r2SCAN meta-GGA run on InNaGe2O6 pyroxene finished: size of the In NMR quadrupolar coupling CQ = 53.8 MHz, highest ν_NQR(In) = 8.87 MHz, Ge-site Vzz = -7.59 ×10²¹ V/m², electric field gradient asymmetry η at the germanium nucleus = 0.19, size of the Ge NMR quadrupolar coupling CQ = 36.0 MHz, highest ν_NQR(Ge) = 5.98 MHz
r2SCAN meta-GGA run on NaIn3S5 (space group Pbam) finished: average net Bader charge per Na atom = 0.87 e, average net Bader charge per In atom = 1.44 e, average net Bader charge per S atom = -1.04 e
r2SCAN meta-GGA run on Zr5Al (space group Cmmm) finished: NN Zr–Zr separation = 3.09 Å, shortest Zr–Al distance = 3.10 Å
r2SCAN meta-GGA run on CuSrBaGeSi2 (space group Fmmm) finished: per-atom electron population of the occupied Ge(4p) states = 3.5, EF-referenced center of mass of the occupied Ge 4p partial DOS = -2.59 eV, per-atom electron population of the occupied Si(3p) states = 3.4, EF-referenced center of mass of the occupied Si 3p partial DOS = -2.79 eV